Computed values

We ran r²SCAN with HSE06 band edges on H on F's site in CaF2 (space group Fm-3m) (with the pure elements as reservoirs) (remark: not checked against measurements) and found that its midgap formation energy is 5.42 eV and its thermodynamically stable charge state at EF = E_VBM + Eg/2 is 0.00 e. When Ba on Hf's site in monoclinic HfO2 (space group P21/c) (with the pure elements as reservoirs) is calculated with HSE06 (remark: a hybrid suits this metal reservoir poorly; not checked against measurements), the midgap formation energy is 6.80 eV, the thermodynamically stable charge state at EF = E_VBM + Eg/2 is -2 e, the E_f(q = 0, EF = E_VBM) is 9.77 eV, the E_f(q = -1, EF = E_VBM) is 10.99 eV and the E_f(q = -2, EF = E_VBM) is 12.49 eV. When a Ga substitutional on C in 3C-CSi (Δμi = 0 for all elements, relative to the elemental phases) is calculated with rev-vdW-DF2 with HSE06 band edges (remark: not converged with the cell's size; not checked against measurements), the midgap formation energy is 6.26 eV and the thermodynamically stable charge state at EF = E_VBM + Eg/2 is 1 e. We ran HSE06 on a Sn substitutional on Sr in tausonite (O3SrTi) (Δμi = 0 for all elements, relative to the elemental phases) (remark: not checked against measurements) and found that its midgap formation energy is 4.30 eV, its thermodynamically stable charge state at EF = E_VBM + Eg/2 is 2 e, its E_f(q = +2, EF = E_VBM) is 0.97 eV and its E_f(q = 0, EF = E_VBM) is 5.03 eV. We ran rev-vdW-DF2 with HSE06 band edges on Mo on Ba's site in tetragonal BaTiO3 (space group P4mm) (with the pure elements as reservoirs) (remark: the perfect host is probably unstable at 0 K; not checked against measurements) and found that its midgap formation energy is 3.53 eV and its thermodynamically stable charge state at EF = E_VBM + Eg/2 is 4 e. We ran rev-vdW-DF2 with HSE06 band edges on a Mn substitutional on Zn in GaInO4Zn (space group No. 160) (Δμi = 0 for all elements, relative to the elemental phases) (remark: not checked against measurements) and found that its midgap formation energy is -1.21 eV and its thermodynamically stable charge state at EF = E_VBM + Eg/2 is 2 e. We ran r²SCAN with HSE06 band edges on a Pb substitutional on Zn in wurtzite OZn (Δμi = 0 for all elements, relative to the elemental phases) (remark: not checked against measurements) and found that its midgap formation energy is 1.82 eV and its thermodynamically stable charge state at EF = E_VBM + Eg/2 is 1 e. We ran HSE06 on Li on Al's site in zinc-blende AlAs (space group F-43m) (with the pure elements as reservoirs) (remark: not checked against measurements) and found that its midgap formation energy is 1.61 eV, its thermodynamically stable charge state at EF = E_VBM + Eg/2 is -2 e, its E_f(q = -1, EF = E_VBM) is 3.00 eV and its E_f(q = -2, EF = E_VBM) is 3.70 eV. When a Ge substitutional on In in cubic AsIn (space group No. 216) (Δμi = 0 for all elements, relative to the elemental phases) is calculated with HSE06 (remark: not checked against measurements), the midgap formation energy is 0.53 eV, the thermodynamically stable charge state at EF = E_VBM + Eg/2 is 1 e and the E_f(q = +1, EF = E_VBM) is 0.32 eV. We ran r²SCAN with HSE06 band edges on the K interstitial in w-AlN (Δμi = 0 for all elements, relative to the elemental phases) (remark: a lower state may be missing; not checked against measurements) and found that its midgap formation energy is 9.03 eV and its thermodynamically stable charge state at EF = E_VBM + Eg/2 is 1 e. When interstitial H in zinc-blende AlP (space group F-43m) (with the pure elements as reservoirs) is calculated with rev-vdW-DF2 with HSE06 band edges (remark: not checked against measurements), the midgap formation energy is 1.29 eV and the thermodynamically stable charge state at EF = E_VBM + Eg/2 is 1 e. When Ga on Si's site in diamond cubic Si (space group Fd-3m) (with the pure elements as reservoirs) is calculated with rev-vdW-DF2 with HSE06 band edges (remark: not checked against measurements), the midgap formation energy is 0.56 eV and the thermodynamically stable charge state at EF = E_VBM + Eg/2 is -1 e. We ran rev-vdW-DF2 with HSE06 band edges on the Cu interstitial in C-type O3Sc2 (Δμi = 0 for all elements, relative to the elemental phases) (remark: a lower state may be missing; not checked against measurements) and found that its midgap formation energy is 3.00 eV and its thermodynamically stable charge state at EF = E_VBM + Eg/2 is 1 e. We ran rev-vdW-DF2 with HSE06 band edges on a Na substitutional on Ge in orthorhombic GeSe (Δμi = 0 for all elements, relative to the elemental phases) (remark: not checked against measurements) and found that its midgap formation energy is -1.23 eV and its thermodynamically stable charge state at EF = E_VBM + Eg/2 is -1 e. When a Sb substitutional on Te in alpha-GeTe (space group No. 160) (Δμi = 0 for all elements, relative to the elemental phases) is calculated with HSE06 (remark: not checked against measurements), the midgap formation energy is 0.34 eV, the thermodynamically stable charge state at EF = E_VBM + Eg/2 is -1 e and the E_f(q = -1, EF = E_VBM) is 0.71 eV. We ran r²SCAN with HSE06 band edges on a La substitutional on Sc in ordered Sc0.125Al0.875N (space group No. 8) (chemically ordered alloy, elemental reservoirs (Δμi = 0 for all species)) (remark: not checked against measurements) and found that its midgap formation energy is 3.54 eV and its thermodynamically stable charge state at EF = E_VBM + Eg/2 is 0.00 e. When a La substitutional on Y in Al3N4Y (space group No. 8) (chemically ordered alloy, elemental reservoirs (Δμi = 0 for all species)) is calculated with r²SCAN with HSE06 band edges (remark: not checked against measurements), the midgap formation energy is 1.81 eV and the thermodynamically stable charge state at EF = E_VBM + Eg/2 is 0.00 e. When Hf on Si's site in alpha-quartz SiO2 (space group P3221) (with the pure elements as reservoirs) is calculated with r²SCAN with HSE06 band edges (remark: not converged with the cell's size; not checked against measurements), the midgap formation energy is -0.81 eV and the thermodynamically stable charge state at EF = E_VBM + Eg/2 is 0.00 e. We ran HSE06 on the H interstitial in ferroelectric LiO3Ta (space group No. 161) (Δμi = 0 for all elements, relative to the elemental phases) (remark: a lower state may be missing; not checked against measurements) and found that its midgap formation energy is -0.64 eV, its thermodynamically stable charge state at EF = E_VBM + Eg/2 is 1 e, its E_f(q = +1, EF = E_VBM) is -3.38 eV and its E_f(q = -1, EF = E_VBM) is 6.04 eV. We ran r²SCAN with HSE06 band edges on Cu at a substitutional site in cubic diamond (C) (Δμi = 0 for all elements, relative to the elemental phases) (remark: not converged with the cell's size; not checked against measurements) and found that its midgap formation energy is 9.15 eV and its thermodynamically stable charge state at EF = E_VBM + Eg/2 is 0.00 e. When Cu on Si's site in GeSi3 (space group P-4m2) (an ordered alloy, on the 2g site with 2 Si + 2 Ge neighbours at a mean 2.38 Å, with the pure elements as reservoirs) is calculated with rev-vdW-DF2 with HSE06 band edges (remark: not checked against measurements), the midgap formation energy is 1.91 eV and the thermodynamically stable charge state at EF = E_VBM + Eg/2 is -1 e. We ran r²SCAN with HSE06 band edges on the Ni interstitial in hexagonal GaN (Δμi = 0 for all elements, relative to the elemental phases) (remark: a lower state may be missing; not checked against measurements) and found that its midgap formation energy is 4.24 eV and its thermodynamically stable charge state at EF = E_VBM + Eg/2 is 1 e. We ran r²SCAN with HSE06 band edges on the Pt interstitial in O2Zr (space group No. 29) (Δμi = 0 for all elements, relative to the elemental phases) (remark: a lower state may be missing; not checked against measurements) and found that its midgap formation energy is 5.86 eV and its thermodynamically stable charge state at EF = E_VBM + Eg/2 is 2 e. When Se on As's site in cubic BAs (space group F-43m) (with the pure elements as reservoirs) is calculated with r²SCAN with HSE06 band edges (remark: not checked against measurements), the midgap formation energy is 1.38 eV and the thermodynamically stable charge state at EF = E_VBM + Eg/2 is 1 e.